Simulation summary

Ni12Al3Sn [P4/mmm]
functional: r2SCAN + spin-orbit coupling
magnetic anisotropy constant: 0.030 MJ/m³
magnetic anisotropy energy: 0.0030 meV per magnetic atom

TiCo6Ga5 [Cmmm]
functional: r2SCAN + spin-orbit coupling
magnetic anisotropy constant: 0.039 MJ/m³
magnetic anisotropy energy: 0.0059 meV per magnetic atom

V2NiRu [P4/mmm]
functional: r2SCAN + spin-orbit coupling
magnetic anisotropy constant: -0.043 MJ/m³
magnetic anisotropy energy: -0.0068 meV per magnetic atom

Zr6MnAg [I4/mmm]
functional: r2SCAN + spin-orbit coupling
magnetic anisotropy constant: 0.051 MJ/m³
magnetic anisotropy energy: 0.054 meV per magnetic atom

Mn2Al5 [C2/m]
functional: r2SCAN + spin-orbit coupling
magnetic anisotropy constant: 0.17 MJ/m³
magnetic anisotropy energy: 0.053 meV per magnetic atom

Ti3FeAl3Ge2 [P-62m]
functional: r2SCAN + spin-orbit coupling
magnetic anisotropy constant: -0.058 MJ/m³
magnetic anisotropy energy: -0.050 meV per magnetic atom

Ti3VTe8 [R-3m]
functional: r2SCAN + spin-orbit coupling
magnetic anisotropy constant: -0.79 MJ/m³
magnetic anisotropy energy: -1.7 meV per magnetic atom

FeRh9Pt2 [P4/mmm]
functional: r2SCAN + spin-orbit coupling
magnetic anisotropy constant: -0.55 MJ/m³
magnetic anisotropy energy: -0.58 meV per magnetic atom